Q: What does r2SCAN ΔSCF on r2SCAN+rVV10 geometries give for an O atom (in C3H9O4Si; bonded to O and Si) of the adsorbed product of the step O-SiMe2(OMe)* + O3 → O-SiMe(OMe)(OOOMe)* (earlier: SiMe2(OMe)2 binds at O-H and loses OMe as MeOH) on α-cristobalite SiO2(101) with 4.9 single silanols per nm² (coverage 0.61 per nm²) (remark: its lab check passed, but had no case like this; the product may have lower forms)?
A: The initial-state contribution to the O 1s core-level shift relative to the substrate peak is 1.39 eV.